SiF2 adsorbed on the clean α-Al2O3(0001) surface, undissociated, 0.73 molecules/nm²
functional: r2SCAN+rVV10
remark: partly dissociated, with a bond stretched by over 18%; at best metastable, as a reacted form is lower in r2SCAN+rVV10
E_def(surface): 1.24 eV
molecular deformation energy on adsorption: 0.86 eV
adsorbate-surface interaction energy relative to the deformed fragments: -4.20 eV
change in nonlocal dispersion energy on adsorption: -0.24 eV
ΔZPE_ads: 0.06 eV
largest harmonic wavenumber of the adsorbed species: 823 cm-1

ZrCp(NMe2)3 adsorbed on fluorinated monoclinic HfO2(001), with 7.6 bridging F per nm², undissociated, 0.95 molecules/nm²
functional: r2SCAN+rVV10
remark: one of several forms of this termination; the surface is metastable, as it has a lower form
E_def(surface): 1.50 eV
molecular deformation energy on adsorption: 3.32 eV
adsorbate-surface interaction energy relative to the deformed fragments: -7.34 eV
change in nonlocal dispersion energy on adsorption: -1.20 eV

Mo(CO)6 adsorbed on bare bixbyite In2O3(111), coverage 0.56 per nm², intact
functional: r2SCAN+rVV10
remark: the gap nearly closes, so it's sensitive to the cell and method; a bond of the surface opens
E_def(surface): 1.66 eV
molecular deformation energy on adsorption: 2.10 eV
adsorbate-surface interaction energy relative to the deformed fragments: -4.87 eV
change in nonlocal dispersion energy on adsorption: -0.55 eV

NH3 adsorbed on GaN(0001), with three F for every four top Ga atoms, coverage 0.95 per nm², intact
functional: r2SCAN+rVV10
remark: the slab has an unscreened polarization field; a bond of the surface opens
E_def(surface): 0.80 eV
molecular deformation energy on adsorption: 0.02 eV
adsorbate-surface interaction energy relative to the deformed fragments: -3.38 eV
change in nonlocal dispersion energy on adsorption: -0.13 eV
ΔZPE_ads: 0.15 eV
largest harmonic wavenumber of the adsorbed species: 3521 cm-1

SiF4 on Si(100)-(2×1) with each dimer atom capped by a single F, undissociated, 0.85 molecules/nm²
functional: r2SCAN+rVV10
E_def(surface): 0.01 eV
molecular deformation energy on adsorption: 0.01 eV
adsorbate-surface interaction energy relative to the deformed fragments: -0.44 eV
change in nonlocal dispersion energy on adsorption: -0.21 eV
ΔZPE_ads: 0.02 eV
largest harmonic wavenumber of the adsorbed species: 1031 cm-1

MeSH adsorbed on β-Si3N4(0001) with 6.0 NH2 and 6.0 NH per nm², undissociated, 0.67 molecules/nm²
functional: r2SCAN+rVV10
E_def(surface): 0.01 eV
molecular deformation energy on adsorption: 0.00 eV
adsorbate-surface interaction energy relative to the deformed fragments: -0.37 eV
change in nonlocal dispersion energy on adsorption: -0.18 eV
ΔZPE_ads: 0.02 eV
largest harmonic wavenumber of the adsorbed species: 3154 cm-1

H2S adsorbed on amorphous SiO2 with 4.1 OH per nm², coverage 0.69 per nm², intact
functional: r2SCAN+rVV10
remark: one small patch, and a learned potential made the glass; the surface is metastable, as it has a lower form
E_def(surface): 0.03 eV
molecular deformation energy on adsorption: 0.00 eV
adsorbate-surface interaction energy relative to the deformed fragments: -0.53 eV
change in nonlocal dispersion energy on adsorption: -0.13 eV
ΔZPE_ads: 0.06 eV
largest harmonic wavenumber of the adsorbed species: 2687 cm-1

SF6 adsorbed on bare Ta(110), coverage 0.81 per nm², intact
functional: r2SCAN+rVV10
remark: at best metastable, as a reacted form is lower in r2SCAN+rVV10
E_def(surface): 0.00 eV
molecular deformation energy on adsorption: 0.00 eV
adsorbate-surface interaction energy relative to the deformed fragments: -0.23 eV
change in nonlocal dispersion energy on adsorption: -0.20 eV

HfBr4 adsorbed on bare W(110), coverage 0.88 per nm², intact
functional: r2SCAN+rVV10
remark: at best metastable, as a reacted form is lower in r2SCAN+rVV10
E_def(surface): 0.51 eV
molecular deformation energy on adsorption: 2.99 eV
adsorbate-surface interaction energy relative to the deformed fragments: -7.14 eV
change in nonlocal dispersion energy on adsorption: -0.97 eV
ΔZPE_ads: 0.01 eV
largest harmonic wavenumber of the adsorbed species: 232 cm-1

HCl on clean GaP(110), undissociated, 0.80 molecules/nm²
functional: r2SCAN+rVV10
remark: at best metastable, as a reacted form is lower in r2SCAN+rVV10
E_def(surface): 0.03 eV
molecular deformation energy on adsorption: 0.00 eV
adsorbate-surface interaction energy relative to the deformed fragments: -0.39 eV
change in nonlocal dispersion energy on adsorption: -0.13 eV
ΔZPE_ads: 0.04 eV
largest harmonic wavenumber of the adsorbed species: 2877 cm-1

GeH4 adsorbed on a free monolayer of MoS2, coverage 0.72 per nm², intact
functional: r2SCAN+rVV10
E_def(surface): 0.00 eV
molecular deformation energy on adsorption: 0.00 eV
adsorbate-surface interaction energy relative to the deformed fragments: -0.18 eV
change in nonlocal dispersion energy on adsorption: -0.14 eV
ΔZPE_ads: 0.02 eV
largest harmonic wavenumber of the adsorbed species: 2162 cm-1

AlMe3 adsorbed on Co(0001), with a full layer of H in fcc hollows, undissociated, 1.19 molecules/nm²
functional: r2SCAN+rVV10
E_def(surface): 0.02 eV
molecular deformation energy on adsorption: 0.06 eV
adsorbate-surface interaction energy relative to the deformed fragments: -0.67 eV
change in nonlocal dispersion energy on adsorption: -0.40 eV

AlBr3 adsorbed on bare Cu(111), coverage 1.14 per nm², intact
functional: r2SCAN+rVV10
E_def(surface): 0.06 eV
molecular deformation energy on adsorption: 1.88 eV
adsorbate-surface interaction energy relative to the deformed fragments: -3.94 eV
change in nonlocal dispersion energy on adsorption: -0.58 eV
ΔZPE_ads: -0.01 eV
largest harmonic wavenumber of the adsorbed species: 450 cm-1

pyrrole adsorbed on bare C54-TiSi2(001), undissociated, 0.64 molecules/nm²
functional: r2SCAN+rVV10
remark: the thin slab distorts; the surface is metastable, as it has a lower form
E_def(surface): 0.34 eV
molecular deformation energy on adsorption: 3.38 eV
adsorbate-surface interaction energy relative to the deformed fragments: -5.05 eV
change in nonlocal dispersion energy on adsorption: -0.41 eV

Si(OEt)4 adsorbed on fluorinated wurtzite ZnO(10-10), with 11.9 F per nm², undissociated, 0.50 molecules/nm²
functional: r2SCAN+rVV10
remark: the surface is metastable, as it has a lower form; a bond of the surface opens
E_def(surface): 1.26 eV
molecular deformation energy on adsorption: 0.43 eV
adsorbate-surface interaction energy relative to the deformed fragments: -3.67 eV
change in nonlocal dispersion energy on adsorption: -0.87 eV

SiMeCl3 adsorbed on bare RuAl(110), coverage 1.00 per nm², intact
functional: r2SCAN+rVV10
remark: at best metastable, as a reacted form is lower in r2SCAN+rVV10
E_def(surface): 0.07 eV
molecular deformation energy on adsorption: 0.02 eV
adsorbate-surface interaction energy relative to the deformed fragments: -1.03 eV
change in nonlocal dispersion energy on adsorption: -0.44 eV

tricarbonyl(1,3-cyclohexadiene)ruthenium adsorbed on TiN(111), with a full layer of O in the places of the next N, coverage 1.08 per nm², intact
functional: r2SCAN+rVV10
remark: an idealized termination
E_def(surface): 0.01 eV
molecular deformation energy on adsorption: 0.01 eV
adsorbate-surface interaction energy relative to the deformed fragments: -0.62 eV
change in nonlocal dispersion energy on adsorption: -0.50 eV

ZrCl4 adsorbed on amorphous Si2N2O with 1.7 NH2, 3.4 OH and 3.4 NH per nm², coverage 0.85 per nm², intact
functional: r2SCAN+rVV10
remark: one small patch, and a learned potential made the glass; the surface is metastable, as it has a lower form
E_def(surface): 0.77 eV
molecular deformation energy on adsorption: 0.82 eV
adsorbate-surface interaction energy relative to the deformed fragments: -3.35 eV
change in nonlocal dispersion energy on adsorption: -0.43 eV
ΔZPE_ads: 0.02 eV
largest harmonic wavenumber of the adsorbed species: 380 cm-1

SiI4(ads) on Si0.5Ge0.5(100)-(2×1)-H, with two H per dimer, one on each atom, undissociated, 0.82 molecules/nm²
functional: r2SCAN+rVV10
remark: one random arrangement of the alloy
E_def(surface): 0.01 eV
molecular deformation energy on adsorption: 0.00 eV
adsorbate-surface interaction energy relative to the deformed fragments: -0.49 eV
change in nonlocal dispersion energy on adsorption: -0.38 eV
ΔZPE_ads: 0.01 eV
largest harmonic wavenumber of the adsorbed species: 404 cm-1

HfCl4/amorphous InGaZnO4 adsorption system with a bare substrate, undissociated, 0.86 molecules/nm²
functional: r2SCAN+rVV10
remark: one small patch, and a learned potential made the glass
E_def(surface): 1.30 eV
molecular deformation energy on adsorption: 2.57 eV
adsorbate-surface interaction energy relative to the deformed fragments: -7.68 eV
change in nonlocal dispersion energy on adsorption: -0.59 eV
ΔZPE_ads: 0.03 eV
largest harmonic wavenumber of the adsorbed species: 366 cm-1

SiHMe3 adsorbed on Mo(110), with half a layer of O in threefold hollows (2×1), undissociated, 0.89 molecules/nm²
functional: r2SCAN+rVV10
remark: at best metastable, as a reacted form is lower in r2SCAN+rVV10
E_def(surface): 0.07 eV
molecular deformation energy on adsorption: 0.13 eV
adsorbate-surface interaction energy relative to the deformed fragments: -1.14 eV
change in nonlocal dispersion energy on adsorption: -0.45 eV

adsorbed H2O2 on 4H-SiC(0001):OH with every surface Si site bearing one OH, undissociated, 1.02 molecules/nm²
functional: r2SCAN+rVV10
remark: an idealized termination
E_def(surface): 0.27 eV
molecular deformation energy on adsorption: 0.09 eV
adsorbate-surface interaction energy relative to the deformed fragments: -0.93 eV
change in nonlocal dispersion energy on adsorption: -0.14 eV
ΔZPE_ads: 0.09 eV
largest harmonic wavenumber of the adsorbed species: 3524 cm-1

(CH3)2NH adsorbed on the clean Rh(111) surface, undissociated, 1.01 molecules/nm²
functional: r2SCAN+rVV10
E_def(surface): 0.08 eV
molecular deformation energy on adsorption: 0.03 eV
adsorbate-surface interaction energy relative to the deformed fragments: -1.72 eV
change in nonlocal dispersion energy on adsorption: -0.40 eV

RuO4 adsorbed on fluorinated monoclinic ZrO2(-111), with 18.0 F per nm², coverage 0.75 per nm², intact
functional: r2SCAN+rVV10
remark: the surface is metastable, as it has a lower form
E_def(surface): 0.27 eV
molecular deformation energy on adsorption: 0.03 eV
adsorbate-surface interaction energy relative to the deformed fragments: -0.97 eV
change in nonlocal dispersion energy on adsorption: -0.34 eV
ΔZPE_ads: 0.03 eV
largest harmonic wavenumber of the adsorbed species: 1001 cm-1

C2H6 on a hydroxylated hexagonal La2O3(0001) slab with 10.0 surface OH per nm², undissociated, 0.83 molecules/nm²
functional: r2SCAN+rVV10
remark: one of several forms of this termination; the surface is metastable, as it has a lower form
E_def(surface): 0.01 eV
molecular deformation energy on adsorption: 0.00 eV
adsorbate-surface interaction energy relative to the deformed fragments: -0.35 eV
change in nonlocal dispersion energy on adsorption: -0.21 eV

MoO2Cl2 precursor or reactant on an unpassivated monoclinic WO3(001) surface, undissociated, 0.92 molecules/nm²
functional: r2SCAN+rVV10
E_def(surface): 0.48 eV
molecular deformation energy on adsorption: 0.61 eV
adsorbate-surface interaction energy relative to the deformed fragments: -2.33 eV
change in nonlocal dispersion energy on adsorption: -0.45 eV
ΔZPE_ads: 0.03 eV
largest harmonic wavenumber of the adsorbed species: 1028 cm-1

atomic Cl on mono-H-terminated Ge(111), surface concentration 0.80E14 cm-2
functional: r2SCAN+rVV10
remark: at best metastable, as a reacted form is lower in r2SCAN+rVV10; a bond of the surface opens
E_def(surface): 2.00 eV
adsorbate-surface interaction energy relative to the deformed fragments: -3.43 eV
change in nonlocal dispersion energy on adsorption: -0.12 eV
ΔZPE_ads: 0.03 eV
largest harmonic wavenumber of the adsorbed species: 357 cm-1

MeOH adsorbed on bare bixbyite Y2O3(111), undissociated, 0.52 molecules/nm²
functional: r2SCAN+rVV10
remark: at best metastable, as a reacted form is lower in r2SCAN+rVV10
E_def(surface): 0.10 eV
molecular deformation energy on adsorption: 0.10 eV
adsorbate-surface interaction energy relative to the deformed fragments: -1.33 eV
change in nonlocal dispersion energy on adsorption: -0.15 eV
ΔZPE_ads: 0.04 eV
largest harmonic wavenumber of the adsorbed species: 3114 cm-1

SiCl4 adsorbed on Pt(111), with a quarter layer of O in fcc hollows (2×2), coverage 0.94 per nm², intact
functional: r2SCAN+rVV10
remark: partly dissociated, with a bond stretched by over 18%; at best metastable, as a reacted form is lower in r2SCAN+rVV10; a bond of the surface opens
E_def(surface): 1.20 eV
molecular deformation energy on adsorption: 4.29 eV
adsorbate-surface interaction energy relative to the deformed fragments: -6.19 eV
change in nonlocal dispersion energy on adsorption: -0.76 eV
ΔZPE_ads: 0.00 eV
largest harmonic wavenumber of the adsorbed species: 626 cm-1

HNEt2 adsorbed on bare Ir(111), coverage 0.98 per nm², intact
functional: r2SCAN+rVV10
E_def(surface): 0.11 eV
molecular deformation energy on adsorption: 0.18 eV
adsorbate-surface interaction energy relative to the deformed fragments: -2.06 eV
change in nonlocal dispersion energy on adsorption: -0.57 eV

SiCl4/h-BN (freestanding monolayer), undissociated, 0.74 molecules/nm²
functional: r2SCAN+rVV10
E_def(surface): 0.00 eV
molecular deformation energy on adsorption: 0.00 eV
adsorbate-surface interaction energy relative to the deformed fragments: -0.36 eV
change in nonlocal dispersion energy on adsorption: -0.25 eV
ΔZPE_ads: 0.01 eV
largest harmonic wavenumber of the adsorbed species: 615 cm-1

H2O adsorbed on zinc-blende ZnS(110), with one H2S for each top Zn, a third of them split into SH and H, coverage 0.82 per nm², intact
functional: r2SCAN+rVV10
remark: the surface is metastable, as it has a lower form
E_def(surface): 0.12 eV
molecular deformation energy on adsorption: 0.01 eV
adsorbate-surface interaction energy relative to the deformed fragments: -0.64 eV
change in nonlocal dispersion energy on adsorption: -0.09 eV
ΔZPE_ads: 0.08 eV
largest harmonic wavenumber of the adsorbed species: 3728 cm-1